Simulation summary

PBEsol on HSE06 geometries predicts that a defect pair of antisite C on the Si sublattice and H at an interstitial site in beta-SiC (3C polytype, charge 0, spin 1/2, about C3v symmetry, nucleus: C with 3 C at 1.57 Å and 1 H at 1.65 Å, part of the defect and with the most spin) has a carbon-13 contact hyperfine coupling of 39.6 MHz, a b(¹³C) (where A∥ = a + 2b) of 31.3 MHz and a Voronoi spin population of the atom of 0.269 electrons. DD-PBE0 on HSE06 geometries gives a defect pair of Be on a lattice site and a native C interstitial in diamond (C) (charge -1, spin 1/2, about C1 symmetry, nucleus: C with 4 C at 1.49 to 1.56 Å, 2.17 Å from the atom with the most spin) (remark: this charge is never the stable one) a carbon-13 contact hyperfine coupling of 40.9 MHz, a b(¹³C) (where A∥ = a + 2b) of 4.10 MHz and a Voronoi spin population of the atom of 0.034 electrons. DD-PBE0 on HSE06 geometries predicts that C on O's site next to Si on Hf's site in HfO2 (Pca21) (charge -1, spin 1/2, on the O site with 4 Hf at a mean 2.18 Å, about C1 symmetry, nucleus: C with 1 Si at 1.86 Å and 3 Hf at 2.32 to 2.42 Å, part of the defect and with the most spin) (remark: this charge is never the stable one; the electron may be partly the host's own) has a carbon-13 contact hyperfine coupling of 55.0 MHz, a b(¹³C) (where A∥ = a + 2b) of 61.0 MHz and a Voronoi spin population of the atom of 0.705 electrons.